DFT results

reaction AlH2(N(CH3)2)* → AlH(N(CH3)2)* + H* on Al/Cu-terminated η2-CuAl(001) (axes b < c < a) by rev-vdW-DF2 (remark: this method missed its lab check) → activation barrier from the adsorbed reactant 0.66 eV, energy of the transition state relative to the gas-phase reactant -1.93 eV